Simulation summary

[r2SCAN+U fit to orders, Monte Carlo] VO2 [Pca21, orthorhombic]: Curie temperature from energy mapping = 247 K
[r2SCAN+U fit to orders, Monte Carlo] Li2Mn3O2F4 [P-4m2, tetragonal], transition: Curie: Curie temperature from energy mapping = 77 K
[r2SCAN fit to orders, Monte Carlo] LuTiO3 [Pnma, orthorhombic]: Curie temperature from energy mapping = 143 K
[r2SCAN+rVV10 fit to orders, Monte Carlo] Cs2CrI4 [Cmce]: Curie temperature from energy mapping = 282 K
[r2SCAN+U fit to orders, Monte Carlo] RbCrF6 [R-3]: Curie temperature from energy mapping = 1 K
[r2SCAN+U fit to orders, Monte Carlo] La2NiCrO6 [P21/c, monoclinic]: Curie temperature from energy mapping = 77 K
[r2SCAN fit to orders, Monte Carlo] CrTiF5 [C2/c, monoclinic], transition: Curie: Curie temperature from energy mapping = 37 K [expt.: Curie temperature = 26 K (magnetic measurements)]
[r2SCAN+U fit to orders, Monte Carlo] LiCo2CrO4 [P2/m, monoclinic], transition: Curie: Curie temperature from energy mapping = 169 K
[r2SCAN+U fit to orders, Monte Carlo] CrVW2O8 [Cmmm]: Curie temperature from energy mapping = 133 K
[r2SCAN+rVV10 fit to orders, Monte Carlo] double perovskite Sr2CrOsO6 [R-3, rhombohedral], transition: Curie: Curie temperature from energy mapping = 634 K [expt.: Curie temperature = 725 K]
[r2SCAN+U fit to orders, Monte Carlo] double perovskite La2CoMnO6 [P21/c, monoclinic]: Curie temperature from energy mapping = 268 K [expt.: Curie temperature = 230 K (double perovskite)]
[r2SCAN+rVV10 fit to orders, Monte Carlo] LuCrSe3 [R3c, rhombohedral], transition: Curie: Curie temperature from energy mapping = 94 K